BaTi3O7 [C2/m]
functional: HSE06
calculated least direct gap: 3.85 eV
calculated band gap with spin-orbit coupling: 3.81 eV